Relaxed structures from a DFT study of vanadium on Ti's site in free-standing monolayer TiS3

They can include metastable forms and reference structures, such as a clean host or a free molecule. Learned potentials proposed many of the starting structures, and made any amorphous part.

A slab (S144Ti47V, charge +2, net moment 1 μB), relaxed in r2SCAN+rVV10:
192
Lattice="20.407 0 0 0 20.027 0 0 0 22" pbc="T T F"
S -0.001 1.508 7.426
S 16.998 1.507 7.446
S 3.402 18.509 7.429
S 16.986 18.5 7.449
S 20.386 18.495 7.418
S 3.402 1.48 7.463
S 6.814 1.491 7.469
S 10.209 1.504 7.474
S 13.603 1.49 7.477
S 0.005 3.54 7.493
S 3.403 3.514 7.487
S 6.81 3.525 7.502
S 10.21 3.537 7.498
S 13.606 3.524 7.48
S 17.004 3.54 7.476
S 0.004 6.495 7.519
S 3.397 6.483 7.535
S 6.79 6.486 7.529
S 10.19 6.492 7.518
S 13.599 6.493 7.511
S 17.007 6.497 7.51
S 0.01 8.525 7.531
S 3.402 8.514 7.538
S 6.791 8.517 7.538
S 10.19 8.523 7.524
S 13.599 8.524 7.511
S 17.011 8.528 7.515
S 0.004 11.48 7.53
S 3.398 11.482 7.536
S 6.791 11.48 7.533
S 10.191 11.477 7.524
S 13.599 11.482 7.512
S 17.008 11.482 7.516
S 0.006 13.51 7.516
S 3.4 13.513 7.526
S 6.792 13.511 7.524
S 10.192 13.508 7.514
S 13.599 13.513 7.51
S 17.01 13.512 7.511
S 3.402 16.475 7.457
S 6.808 16.473 7.482
S 10.21 16.459 7.489
S 13.602 16.478 7.475
S 16.994 16.467 7.47
S 20.392 16.463 7.467
S 6.822 18.506 7.457
S 10.217 18.491 7.461
S 13.601 18.512 7.474
Ti 1.692 17.498 8.926
Ti 5.1 17.508 8.944
Ti 18.684 17.494 8.949
Ti 1.688 2.482 8.954
Ti 5.108 2.479 8.956
Ti 8.523 2.506 8.981
Ti 11.918 2.508 8.983
Ti 15.304 2.506 8.969
Ti 18.694 2.507 8.952
Ti 1.7 7.499 9.031
Ti 5.096 7.496 9.036
Ti 8.495 7.5 9.026
Ti 11.899 7.507 9.01
Ti 15.303 7.509 9.006
Ti 18.707 7.508 9.014
Ti 1.701 12.504 9.027
Ti 5.096 12.505 9.031
Ti 8.494 12.5 9.022
Ti 11.899 12.498 9.01
Ti 15.302 12.5 9.006
Ti 18.708 12.502 9.015
Ti 8.52 17.485 8.969
Ti 11.915 17.491 8.979
Ti 15.296 17.493 8.969
S 18.675 0.007 9.744
S 1.603 20.008 9.765
S 5.13 20.019 9.806
S 8.624 20.009 9.773
S 15.328 20.02 9.845
S 1.699 4.963 9.913
S 5.094 4.963 9.919
S 8.494 4.978 9.911
S 11.904 4.994 9.897
S 15.305 4.994 9.891
S 18.709 4.983 9.896
S 1.702 10.001 9.931
S 5.095 10 9.934
S 8.492 9.999 9.926
S 11.898 10.002 9.914
S 15.304 10.004 9.91
S 18.709 10.005 9.919
S 1.696 15.036 9.897
S 5.095 15.039 9.903
S 8.494 15.022 9.905
S 11.903 15.011 9.897
S 15.302 15.012 9.891
S 18.709 15.026 9.895
S 11.934 20.017 9.861
S 17.013 2.48 10.742
S 17.006 17.524 10.735
S 0.009 17.564 10.728
S 3.383 17.563 10.715
S 0.014 2.43 10.752
S 3.402 2.443 10.77
S 6.779 2.452 10.775
S 10.211 2.486 10.76
S 13.616 2.486 10.756
S 3.398 7.477 10.811
S 6.794 7.478 10.806
S 10.2 7.492 10.788
S 13.603 7.498 10.779
S 17.003 7.496 10.78
S 20.403 7.488 10.794
S -0.001 12.523 10.794
S 3.396 12.527 10.804
S 6.795 12.519 10.799
S 10.199 12.511 10.785
S 13.602 12.509 10.779
S 17.004 12.514 10.78
S 6.78 17.549 10.751
S 10.212 17.52 10.75
S 13.612 17.522 10.754
Ti 7.016 0.015 11.425
Ti 3.313 0.056 11.404
V 20.223 19.998 11.399
Ti 10.278 0.009 11.641
Ti 13.629 0.001 11.645
Ti 16.985 0.003 11.618
Ti 3.393 4.978 11.693
Ti 6.803 4.974 11.69
Ti 10.208 4.998 11.674
Ti 13.605 5.005 11.665
Ti 16.998 5.002 11.663
Ti 20.393 4.996 11.673
Ti 3.398 10.006 11.705
Ti 6.798 10.002 11.701
Ti 10.2 10.004 11.689
Ti 13.602 10.005 11.682
Ti 17.002 10.006 11.684
Ti 20.404 10.008 11.695
Ti -0.001 15.028 11.674
Ti 6.793 15.031 11.684
Ti 10.201 15.011 11.671
Ti 13.603 15.006 11.666
Ti 17.002 15.012 11.662
Ti 3.397 15.051 11.678
S 18.893 0.989 13.042
S 18.745 18.995 13.018
S 5.115 19.246 12.976
S 8.399 1.006 13.116
S 15.373 1.014 13.145
S 5.094 3.879 13.137
S 1.692 16.108 13.139
S 8.541 19.006 13.053
S 11.944 19.005 13.135
S 15.334 19.003 13.126
S 1.663 19.366 13.058
S 11.921 1.016 13.155
S 1.668 3.951 13.164
S 8.514 3.969 13.182
S 11.908 3.979 13.163
S 15.297 3.979 13.157
S 18.682 3.971 13.164
S 5.097 5.915 13.237
S 1.688 5.984 13.186
S 8.5 6.001 13.173
S 11.906 6.012 13.17
S 15.307 6.012 13.166
S 18.701 6.004 13.17
S 1.694 9 13.205
S 5.098 8.973 13.185
S 8.503 8.988 13.194
S 11.904 8.989 13.182
S 15.302 8.99 13.18
S 18.7 8.99 13.184
S 1.694 11.033 13.188
S 5.099 11.008 13.213
S 8.503 11.02 13.19
S 11.903 11.021 13.181
S 15.302 11.022 13.179
S 18.699 11.022 13.188
S 5.09 14.045 13.175
S 8.497 14.007 13.168
S 11.903 14 13.169
S 15.307 14.001 13.165
S 18.704 14.006 13.158
S 1.697 14.072 13.198
S 8.501 16.039 13.178
S 11.902 16.032 13.162
S 15.302 16.033 13.158
S 18.698 16.038 13.173
S 5.093 16.086 13.173
S 2.708 1.03 13.672
S 4.418 0.321 14.582

A slab (S144Ti47V, charge +2, net moment 1 μB), relaxed in r2SCAN+rVV10:
192
Lattice="20.407 0 0 0 20.027 0 0 0 22" pbc="T T F"
S 13.56 1.514 8.034
S 16.961 1.522 8.01
S 0.001 3.527 7.995
S 13.56 3.548 8.04
S 16.97 3.557 8.004
S 3.382 1.469 8.076
S 6.787 1.481 8.072
S 10.178 1.488 8.069
S 20.391 1.495 8.075
S 3.401 3.505 8.065
S 6.788 3.514 8.076
S 10.175 3.521 8.065
S 3.403 6.489 8.062
S 6.805 6.489 8.069
S 10.2 6.5 8.069
S 13.595 6.515 8.061
S 16.994 6.518 8.054
S 20.399 6.495 8.069
S -0.001 8.526 8.051
S 3.407 8.52 8.064
S 6.8 8.521 8.071
S 10.191 8.532 8.071
S 13.586 8.547 8.068
S 16.991 8.549 8.061
S 0.003 11.481 8.087
S 3.418 11.487 8.076
S 6.822 11.492 8.085
S 10.221 11.503 8.09
S 13.617 11.51 8.094
S 17.008 11.504 8.089
S 0.007 13.512 8.102
S 3.412 13.519 8.101
S 6.813 13.524 8.09
S 10.212 13.535 8.095
S 13.612 13.542 8.101
S 17.012 13.535 8.107
S 3.414 16.508 8.107
S 6.818 16.492 8.105
S 10.234 16.499 8.099
S 13.656 16.496 8.127
S 3.424 18.544 8.137
S 6.819 18.526 8.102
S 10.228 18.533 8.102
S 13.64 18.528 8.115
S 17.03 18.537 8.135
S 0.022 16.48 8.2
S 17.044 16.504 8.157
S 0.021 18.513 8.176
Ti 1.705 2.521 9.542
Ti 15.258 2.551 9.516
Ti 18.658 2.564 9.485
Ti 5.104 2.499 9.573
Ti 8.492 2.504 9.573
Ti 11.875 2.521 9.559
Ti 1.704 7.509 9.554
Ti 5.105 7.501 9.566
Ti 8.5 7.509 9.571
Ti 11.893 7.521 9.567
Ti 15.29 7.528 9.558
Ti 18.694 7.525 9.55
Ti 1.717 12.474 9.583
Ti 5.121 12.494 9.584
Ti 8.517 12.508 9.588
Ti 11.911 12.518 9.594
Ti 15.307 12.515 9.598
Ti 18.707 12.488 9.592
Ti 1.774 17.506 9.623
Ti 5.138 17.506 9.608
Ti 8.524 17.513 9.596
Ti 11.915 17.516 9.602
Ti 15.312 17.523 9.636
Ti 18.686 17.518 9.635
S 15.267 0.034 10.403
S 18.706 0.027 10.443
S 15.281 5.022 10.442
S 18.677 5.037 10.435
S 11.915 0.004 10.467
S 1.703 5.02 10.45
S 5.097 4.988 10.465
S 8.493 4.997 10.467
S 11.885 5.01 10.458
S 1.709 9.988 10.47
S 5.11 9.996 10.473
S 8.508 10.009 10.477
S 11.905 10.018 10.479
S 15.302 10.017 10.478
S 18.702 10.001 10.473
S 1.733 14.946 10.523
S 5.118 15.004 10.498
S 8.519 15.02 10.491
S 11.922 15.03 10.5
S 15.33 15.038 10.526
S 18.709 14.986 10.541
S 5.113 20.022 10.471
S 8.51 20.022 10.477
S 1.605 19.984 10.604
S 3.368 2.484 11.334
S 6.791 2.49 11.349
S 10.194 2.497 11.344
S 13.593 2.515 11.32
S 16.974 2.543 11.283
S 20.363 2.698 11.26
S 3.4 7.492 11.334
S 6.8 7.497 11.342
S 10.198 7.508 11.343
S 13.595 7.515 11.335
S 16.994 7.509 11.328
S 20.401 7.503 11.326
S 0.01 12.45 11.361
S 3.42 12.478 11.359
S 6.816 12.505 11.359
S 10.213 12.518 11.363
S 13.612 12.523 11.369
S 17.009 12.503 11.369
S 0.098 17.152 11.429
S 3.42 17.505 11.399
S 6.817 17.52 11.378
S 10.222 17.529 11.373
S 13.633 17.544 11.39
S 17.088 17.587 11.458
Ti 16.866 0.111 12.118
Ti 13.568 0.021 12.241
V 20.11 0.606 12.161
Ti 3.394 5.007 12.231
Ti 6.795 5.002 12.241
Ti 10.191 5.011 12.239
Ti 13.586 5.023 12.224
Ti 16.983 5.025 12.221
Ti 20.386 5.059 12.236
Ti 0.002 9.966 12.244
Ti 3.412 9.975 12.245
Ti 6.81 9.996 12.248
Ti 3.445 20.011 12.201
Ti 10.202 -0.002 12.254
Ti 10.205 10.008 12.251
Ti 13.602 10.01 12.252
Ti 17.002 9.99 12.25
Ti 0.021 14.819 12.337
Ti 3.446 14.932 12.28
Ti 6.831 14.997 12.265
Ti 10.218 15.014 12.267
Ti 13.61 15.017 12.281
Ti 17.008 14.969 12.311
Ti 6.824 20.016 12.255
S 20.324 18.437 13.048
S 18.636 0.75 13.734
S 5.139 1.029 13.715
S 8.523 1.018 13.744
S 11.906 1.035 13.739
S 15.29 1.08 13.707
S 1.672 3.964 13.686
S 5.077 3.989 13.742
S 8.492 3.989 13.739
S 11.899 3.997 13.729
S 15.296 4.012 13.726
S 18.69 3.956 13.684
S 5.093 6.021 13.727
S 8.491 6.021 13.738
S 11.892 6.029 13.731
S 15.285 6.042 13.712
S 1.707 8.935 13.725
S 18.704 8.938 13.723
S 5.113 8.973 13.75
S 8.511 8.984 13.747
S 11.906 8.991 13.748
S 5.098 11.004 13.74
S 8.5 11.016 13.75
S 15.311 11.02 13.744
S 15.414 19.08 13.721
S 1.74 0.912 13.765
S 1.696 5.994 13.767
S 18.675 5.993 13.76
S 15.302 8.989 13.753
S 1.702 10.964 13.752
S 11.905 11.023 13.751
S 18.716 10.968 13.764
S 1.752 13.867 13.824
S 18.666 13.884 13.809
S 5.149 13.969 13.786
S 8.527 13.991 13.764
S 11.909 14.001 13.77
S 15.286 13.994 13.797
S 1.746 15.895 13.795
S 18.743 15.915 13.83
S 5.126 16.002 13.759
S 8.518 16.024 13.765
S 11.914 16.034 13.773
S 15.321 16.027 13.786
S 5.046 19.027 13.786
S 8.498 19.01 13.763
S 11.933 19.026 13.757
S 1.785 18.914 14.005

A slab (S144Ti47V, charge +2, net moment 1 μB), relaxed in r2SCAN+rVV10:
192
Lattice="20.407 0 0 0 20.027 0 0 0 22" pbc="T T F"
S 0 1.485 8.142
S 0.001 18.524 8.141
S 3.408 1.477 8.169
S 6.808 1.479 8.18
S 10.203 1.476 8.19
S 13.599 1.479 8.18
S 16.999 1.477 8.17
S 0 3.516 8.188
S 3.404 3.51 8.173
S 6.808 3.512 8.185
S 10.204 3.508 8.19
S 13.6 3.512 8.185
S 17.004 3.51 8.173
S 0 6.487 8.19
S 3.399 6.484 8.194
S 6.801 6.486 8.188
S 10.204 6.485 8.188
S 13.606 6.486 8.188
S 17.009 6.483 8.194
S 0 8.518 8.197
S 3.398 8.515 8.192
S 6.801 8.518 8.19
S 10.204 8.517 8.188
S 13.606 8.518 8.19
S 17.009 8.515 8.192
S 0 11.491 8.197
S 3.398 11.494 8.192
S 6.801 11.491 8.19
S 10.204 11.492 8.188
S 13.606 11.491 8.19
S 17.009 11.494 8.192
S 0 13.522 8.19
S 3.399 13.526 8.194
S 6.801 13.523 8.188
S 10.204 13.524 8.188
S 13.607 13.523 8.188
S 17.009 13.526 8.194
S -0.001 16.493 8.188
S 3.403 16.499 8.172
S 6.807 16.497 8.185
S 10.203 16.501 8.19
S 13.6 16.497 8.185
S 17.003 16.5 8.173
S 3.409 18.532 8.169
S 6.808 18.53 8.18
S 10.204 18.533 8.19
S 13.6 18.53 8.18
S 17 18.532 8.169
Ti 1.708 2.49 9.659
Ti 5.109 2.495 9.673
Ti 8.505 2.493 9.686
Ti 11.902 2.493 9.686
Ti 15.298 2.495 9.673
Ti 18.699 2.49 9.659
Ti 1.7 7.5 9.691
Ti 5.102 7.501 9.687
Ti 8.503 7.501 9.685
Ti 11.904 7.501 9.685
Ti 15.305 7.501 9.687
Ti 18.707 7.5 9.691
Ti 1.7 12.509 9.69
Ti 5.102 12.508 9.687
Ti 8.503 12.508 9.684
Ti 11.904 12.508 9.685
Ti 15.305 12.508 9.687
Ti 18.707 12.509 9.69
Ti 1.708 17.518 9.659
Ti 5.109 17.514 9.672
Ti 8.505 17.516 9.686
Ti 11.902 17.516 9.686
Ti 15.298 17.514 9.673
Ti 18.699 17.519 9.659
S 1.693 4.979 10.591
S 5.101 4.992 10.584
S 8.503 4.994 10.587
S 11.904 4.994 10.587
S 15.306 4.992 10.585
S 18.714 4.979 10.591
S 1.7 10.004 10.592
S 5.101 10.004 10.589
S 8.503 10.004 10.587
S 11.904 10.004 10.587
S 15.307 10.004 10.589
S 18.707 10.004 10.592
S 1.694 15.029 10.591
S 5.101 15.017 10.584
S 8.503 15.015 10.587
S 11.904 15.015 10.587
S 15.306 15.017 10.584
S 18.714 15.03 10.591
S 1.649 20.018 10.55
S 5.086 20.018 10.566
S 8.495 20.018 10.59
S 11.911 20.018 10.59
S 15.318 20.018 10.566
S 18.755 20.018 10.552
S 0.001 2.442 11.429
S 3.399 2.484 11.436
S 17.009 2.484 11.436
S 3.399 17.525 11.436
S 17.009 17.525 11.436
S 0.001 17.567 11.429
S 6.798 2.487 11.451
S 10.204 2.489 11.456
S 13.609 2.488 11.451
S 0 7.494 11.461
S 3.401 7.495 11.456
S 6.803 7.498 11.454
S 10.204 7.499 11.453
S 13.604 7.499 11.454
S 17.006 7.495 11.456
S 0 12.515 11.461
S 3.401 12.514 11.456
S 6.803 12.51 11.453
S 10.204 12.51 11.453
S 13.604 12.51 11.453
S 17.006 12.514 11.456
S 6.798 17.522 11.451
S 10.204 17.52 11.456
S 13.61 17.522 11.451
V 0.002 20.018 12.239
Ti 3.405 20.018 12.316
Ti 17.003 20.018 12.316
Ti 0 5.002 12.365
Ti 3.405 4.995 12.353
Ti 6.805 4.998 12.353
Ti 10.204 4.999 12.356
Ti 13.602 4.998 12.354
Ti 17.003 4.995 12.353
Ti 0 10.004 12.361
Ti 3.402 10.004 12.359
Ti 6.803 10.004 12.356
Ti 10.204 10.004 12.355
Ti 13.604 10.004 12.356
Ti 17.005 10.004 12.359
Ti 0 15.007 12.364
Ti 3.405 15.014 12.353
Ti 6.805 15.011 12.353
Ti 10.204 15.01 12.355
Ti 13.603 15.011 12.353
Ti 17.003 15.014 12.353
Ti 6.798 20.018 12.354
Ti 10.204 20.018 12.36
Ti 13.61 20.018 12.354
S 1.62 0.998 13.745
S 18.786 0.998 13.745
S 1.621 19.011 13.746
S 18.787 19.011 13.745
S 5.055 1.008 13.842
S 15.352 1.008 13.842
S 5.104 3.979 13.849
S 15.303 3.979 13.849
S 5.1 6.011 13.85
S 15.307 6.011 13.85
S 5.101 13.998 13.85
S 15.308 13.998 13.85
S 5.104 16.03 13.849
S 15.303 16.03 13.849
S 5.055 19.001 13.842
S 15.352 19.001 13.842
S 8.489 1.008 13.852
S 11.918 1.008 13.853
S 1.703 3.979 13.859
S 8.503 3.982 13.851
S 11.904 3.981 13.851
S 18.704 3.978 13.859
S 1.704 6.01 13.854
S 8.502 6.014 13.852
S 11.906 6.014 13.852
S 18.704 6.01 13.854
S 1.702 8.988 13.856
S 5.103 8.988 13.854
S 8.503 8.988 13.852
S 11.904 8.988 13.852
S 15.304 8.989 13.854
S 18.706 8.989 13.857
S 1.702 11.02 13.857
S 5.103 11.021 13.854
S 8.503 11.02 13.852
S 11.904 11.02 13.852
S 15.304 11.021 13.854
S 18.706 11.021 13.856
S 1.704 13.998 13.854
S 8.502 13.995 13.852
S 11.906 13.995 13.852
S 18.704 13.999 13.854
S 1.703 16.03 13.859
S 8.503 16.027 13.851
S 11.904 16.027 13.851
S 18.704 16.03 13.859
S 8.488 19.001 13.852
S 11.918 19.001 13.852

A slab (S144Ti47V, net moment 1 μB), relaxed in r2SCAN+rVV10:
192
Lattice="20.407 0 0 0 20.027 0 0 0 22" pbc="T T F"
S 3.405 1.475 8.168
S 6.804 1.476 8.18
S 10.203 1.475 8.185
S 13.601 1.476 8.181
S 16.998 1.474 8.171
S 20.405 1.478 8.154
S 0.002 3.513 8.171
S 3.406 3.51 8.171
S 6.807 3.511 8.182
S 10.204 3.509 8.186
S 13.602 3.51 8.181
S 17.004 3.508 8.167
S 0 6.484 8.177
S 3.399 6.484 8.18
S 6.801 6.483 8.18
S 10.204 6.483 8.18
S 13.606 6.483 8.18
S 17.007 6.481 8.182
S 0 8.519 8.184
S 3.399 8.518 8.182
S 6.802 8.518 8.18
S 10.204 8.517 8.18
S 13.606 8.517 8.18
S 17.008 8.516 8.18
S 0 11.49 8.184
S 3.399 11.494 8.18
S 6.801 11.492 8.181
S 10.204 11.492 8.18
S 13.606 11.491 8.18
S 17.008 11.492 8.182
S 0 13.525 8.178
S 3.4 13.528 8.183
S 6.802 13.526 8.179
S 10.204 13.527 8.181
S 13.606 13.526 8.18
S 17.008 13.526 8.18
S -0.001 16.496 8.17
S 3.404 16.502 8.166
S 6.806 16.499 8.182
S 10.203 16.5 8.185
S 13.601 16.499 8.182
S 17 16.5 8.168
S 0.002 18.532 8.152
S 3.408 18.537 8.173
S 6.806 18.533 8.18
S 10.205 18.535 8.185
S 13.604 18.533 8.18
S 17.002 18.535 8.17
Ti 1.701 2.483 9.66
Ti 5.102 2.492 9.677
Ti 8.503 2.492 9.686
Ti 11.904 2.491 9.685
Ti 15.305 2.492 9.677
Ti 18.706 2.483 9.66
Ti 1.699 7.499 9.682
Ti 5.101 7.5 9.68
Ti 8.503 7.5 9.68
Ti 11.905 7.5 9.68
Ti 15.306 7.5 9.68
Ti 18.708 7.498 9.682
Ti 1.699 12.511 9.682
Ti 5.101 12.51 9.68
Ti 8.503 12.509 9.68
Ti 11.905 12.509 9.68
Ti 15.307 12.509 9.68
Ti 18.708 12.51 9.682
Ti 1.7 17.527 9.66
Ti 5.102 17.517 9.677
Ti 8.503 17.518 9.685
Ti 11.904 17.518 9.685
Ti 15.305 17.518 9.677
Ti 18.706 17.526 9.659
S 1.693 4.987 10.572
S 5.1 4.996 10.571
S 8.503 4.997 10.575
S 11.904 4.996 10.575
S 15.307 4.995 10.571
S 18.713 4.987 10.572
S 1.699 10.005 10.576
S 5.1 10.005 10.574
S 8.503 10.005 10.573
S 11.905 10.005 10.573
S 15.307 10.005 10.574
S 18.708 10.004 10.576
S 1.694 15.023 10.572
S 5.1 15.014 10.571
S 8.503 15.013 10.575
S 11.905 15.013 10.575
S 15.307 15.014 10.571
S 18.714 15.022 10.572
S 1.699 20.019 10.553
S 5.106 20.018 10.572
S 8.502 20.018 10.584
S 11.905 20.018 10.583
S 15.301 20.018 10.571
S 18.708 20.017 10.551
S -0.001 2.45 11.433
S 3.392 2.493 11.436
S 6.797 2.494 11.449
S 13.61 2.493 11.448
S 17.015 2.492 11.435
S 0 7.496 11.45
S 3.399 7.498 11.447
S 6.801 7.501 11.447
S 10.204 7.501 11.447
S 13.606 7.5 11.447
S 17.007 7.498 11.447
S 3.4 12.512 11.447
S 6.801 12.509 11.447
S 10.204 12.508 11.447
S 13.606 12.509 11.447
S 17.008 12.511 11.447
S 3.393 17.518 11.435
S 6.798 17.516 11.449
S 13.61 17.516 11.449
S 17.016 17.517 11.435
S 0 17.56 11.432
S 10.204 2.494 11.453
S 0 12.513 11.45
S 10.204 17.515 11.452
Ti 0 4.991 12.342
Ti 3.4 4.992 12.336
Ti 6.802 4.996 12.341
Ti 10.204 4.997 12.343
Ti 13.606 4.996 12.34
Ti 17.008 4.991 12.336
Ti 0 10.005 12.343
Ti 3.401 10.005 12.341
Ti 6.802 10.005 12.34
Ti 10.204 10.005 12.34
Ti 13.605 10.005 12.34
Ti 17.006 10.004 12.341
Ti 0 15.018 12.342
Ti 3.4 15.018 12.336
Ti 6.802 15.013 12.34
Ti 10.204 15.012 12.343
Ti 13.606 15.013 12.34
Ti 17.008 15.018 12.336
V -0.001 20.017 12.292
Ti 3.369 20.019 12.317
Ti 6.788 20.018 12.346
Ti 10.205 20.018 12.35
Ti 13.621 20.018 12.345
Ti 17.04 20.017 12.315
S 1.647 0.996 13.802
S 5.07 1.007 13.837
S 8.495 1.008 13.848
S 11.916 1.008 13.848
S 15.341 1.006 13.836
S 18.761 0.998 13.8
S 1.701 3.974 13.841
S 5.1 3.978 13.84
S 8.502 3.98 13.842
S 11.904 3.98 13.841
S 15.304 3.976 13.838
S 18.704 3.975 13.842
S 1.701 6.008 13.839
S 5.098 6.012 13.837
S 8.502 6.015 13.841
S 11.907 6.014 13.842
S 15.311 6.011 13.838
S 18.709 6.009 13.837
S 1.701 8.987 13.841
S 5.101 8.988 13.841
S 8.503 8.988 13.84
S 11.904 8.987 13.84
S 15.305 8.987 13.84
S 18.706 8.987 13.843
S 1.701 11.021 13.844
S 5.102 11.023 13.84
S 8.503 11.022 13.84
S 11.904 11.022 13.84
S 15.305 11.021 13.841
S 18.706 11.022 13.843
S 1.7 13.999 13.836
S 5.096 13.998 13.838
S 8.501 13.995 13.842
S 11.907 13.995 13.841
S 15.311 13.998 13.838
S 18.708 14 13.837
S 1.701 16.034 13.843
S 5.102 16.033 13.838
S 8.503 16.029 13.841
S 11.905 16.029 13.841
S 15.306 16.032 13.838
S 18.705 16.035 13.842
S 1.646 19.01 13.798
S 5.069 19.002 13.836
S 8.493 19.001 13.847
S 11.913 19.001 13.847
S 15.336 19.001 13.835
S 18.759 19.011 13.803

A slab (S144Ti47V, charge +1), relaxed in r2SCAN+rVV10:
192
Lattice="20.407 0 0 0 20.027 0 0 0 22" pbc="T T F"
S -0.001 1.485 8.143
S 0.002 18.525 8.142
S 3.407 1.477 8.17
S 6.807 1.479 8.182
S 10.203 1.475 8.191
S 13.599 1.479 8.182
S 16.999 1.476 8.172
S 0.001 3.516 8.189
S 3.404 3.511 8.174
S 6.808 3.513 8.187
S 10.204 3.509 8.191
S 13.6 3.513 8.187
S 17.004 3.51 8.174
S 0 6.487 8.193
S 3.398 6.484 8.195
S 6.801 6.486 8.19
S 10.204 6.485 8.19
S 13.607 6.485 8.19
S 17.009 6.483 8.196
S 0.001 8.519 8.198
S 3.398 8.517 8.194
S 6.801 8.519 8.192
S 10.204 8.518 8.19
S 13.607 8.518 8.191
S 17.009 8.516 8.193
S 0 11.49 8.198
S 3.398 11.493 8.193
S 6.801 11.491 8.191
S 10.204 11.491 8.19
S 13.606 11.491 8.191
S 17.009 11.493 8.193
S 0.001 13.522 8.192
S 3.399 13.526 8.196
S 6.801 13.524 8.19
S 10.204 13.525 8.19
S 13.607 13.524 8.19
S 17.009 13.526 8.196
S -0.001 16.493 8.189
S 3.403 16.499 8.173
S 6.807 16.497 8.186
S 10.203 16.5 8.191
S 13.599 16.497 8.187
S 17.002 16.499 8.174
S 3.409 18.533 8.171
S 6.808 18.53 8.182
S 10.204 18.534 8.191
S 13.601 18.53 8.182
S 17 18.533 8.171
Ti 1.708 2.491 9.662
Ti 5.11 2.495 9.676
Ti 8.505 2.493 9.689
Ti 11.902 2.493 9.689
Ti 15.297 2.495 9.677
Ti 18.699 2.49 9.663
Ti 1.7 7.501 9.694
Ti 5.103 7.501 9.69
Ti 8.504 7.502 9.688
Ti 11.904 7.502 9.689
Ti 15.305 7.501 9.69
Ti 18.707 7.501 9.694
Ti 1.7 12.508 9.694
Ti 5.103 12.508 9.69
Ti 8.504 12.508 9.688
Ti 11.904 12.508 9.688
Ti 15.305 12.508 9.69
Ti 18.707 12.508 9.694
Ti 1.708 17.518 9.662
Ti 5.11 17.514 9.676
Ti 8.505 17.516 9.689
Ti 11.902 17.516 9.689
Ti 15.297 17.514 9.676
Ti 18.699 17.519 9.662
S 1.649 20.018 10.548
S 18.755 20.018 10.549
S 1.692 4.98 10.589
S 5.1 4.992 10.582
S 8.503 4.993 10.583
S 11.904 4.993 10.583
S 15.307 4.992 10.582
S 18.715 4.979 10.589
S 1.7 10.005 10.59
S 5.1 10.005 10.587
S 8.503 10.005 10.584
S 11.905 10.005 10.584
S 15.308 10.005 10.586
S 18.708 10.005 10.59
S 1.692 15.03 10.589
S 5.1 15.017 10.581
S 8.503 15.016 10.583
S 11.904 15.016 10.583
S 15.307 15.017 10.581
S 18.715 15.03 10.589
S 5.085 20.018 10.563
S 8.494 20.018 10.586
S 11.911 20.018 10.586
S 15.32 20.018 10.563
S 0.001 2.441 11.432
S 3.398 2.484 11.439
S 17.01 2.484 11.44
S 3.398 17.525 11.439
S 17.01 17.525 11.439
S 0.001 17.568 11.431
S 6.797 2.487 11.455
S 10.204 2.488 11.461
S 13.61 2.487 11.456
S 0 7.494 11.465
S 3.4 7.495 11.46
S 6.802 7.498 11.458
S 10.204 7.499 11.458
S 13.605 7.498 11.458
S 17.007 7.495 11.46
S 0 12.515 11.465
S 3.4 12.514 11.46
S 6.802 12.511 11.458
S 10.204 12.51 11.458
S 13.605 12.511 11.458
S 17.007 12.514 11.46
S 6.797 17.523 11.455
S 10.204 17.521 11.461
S 13.61 17.522 11.455
V 0.002 20.018 12.238
Ti 3.405 20.018 12.314
Ti 17.003 20.018 12.314
Ti 0 5.005 12.363
Ti 3.405 4.996 12.351
Ti 6.805 4.998 12.351
Ti 10.204 4.999 12.353
Ti 13.602 4.998 12.351
Ti 17.002 4.996 12.351
Ti 0 10.005 12.36
Ti 3.403 10.005 12.357
Ti 6.804 10.005 12.354
Ti 10.204 10.005 12.353
Ti 13.604 10.005 12.354
Ti 17.005 10.005 12.357
Ti 0 15.004 12.362
Ti 3.405 15.013 12.351
Ti 6.805 15.011 12.351
Ti 10.204 15.01 12.353
Ti 13.602 15.011 12.351
Ti 17.002 15.013 12.35
Ti 6.798 20.018 12.352
Ti 10.204 20.018 12.358
Ti 13.609 20.018 12.352
S 1.621 0.999 13.744
S 18.786 0.999 13.744
S 1.621 19.01 13.744
S 18.786 19.01 13.745
S 5.055 1.009 13.841
S 15.353 1.009 13.842
S 5.104 3.979 13.849
S 15.303 3.978 13.849
S 5.101 6.012 13.85
S 15.307 13.997 13.85
S 5.104 16.031 13.848
S 15.303 16.031 13.849
S 5.054 19.001 13.842
S 15.351 19.001 13.842
S 8.489 1.009 13.852
S 11.918 1.008 13.853
S 1.702 3.978 13.857
S 8.503 3.981 13.851
S 11.904 3.981 13.851
S 18.704 3.978 13.858
S 1.705 6.012 13.855
S 8.502 6.014 13.852
S 11.906 6.014 13.852
S 15.308 6.012 13.85
S 18.703 6.011 13.855
S 1.702 8.988 13.857
S 5.103 8.988 13.854
S 8.503 8.988 13.852
S 11.904 8.988 13.852
S 15.305 8.988 13.854
S 18.706 8.988 13.857
S 1.702 11.021 13.857
S 5.103 11.021 13.854
S 8.503 11.021 13.852
S 11.904 11.021 13.852
S 15.305 11.021 13.854
S 18.706 11.021 13.857
S 1.705 13.998 13.855
S 5.1 13.998 13.85
S 8.502 13.995 13.852
S 11.906 13.995 13.852
S 18.703 13.998 13.855
S 1.703 16.031 13.857
S 8.503 16.028 13.851
S 11.904 16.028 13.851
S 18.704 16.031 13.857
S 8.488 19.001 13.852
S 11.917 19.001 13.852
